Formula, Symmetry, Method, Theoretical band gap [eV]
KAs, P212121, hybrid DFT (HSE06), 1.33
Ga3LiO2N2, Pmc21, hybrid DFT (HSE06), 3.51
AlInTe2, P63mc, hybrid DFT (HSE06), 1.74
Mg7PbAg16Ge8Se32, P1, HSEsol, 1.57
SnGeO4, Cmmm, B3LYP, 2.93
SnInSrBr5, P21/c, hybrid DFT (HSE06), 3.58
Nb3ScO6, P6322, DD-RSH-CAM with spin-orbit coupling, 2.01
CaFeSiO5, C2/c, hybrid DFT (HSE06), 1.44
Ca3O5C, Cmcm, DFT (r2SCAN), 4.08
Sc7RhO12, C2/c, hybrid DFT (HSE06), 3.53
Bi2Sb2SiO8, Pcca, hybrid DFT (HSE06), 2.91
Sn2TeI2, Pnma, hybrid DFT (HSE06), 1.65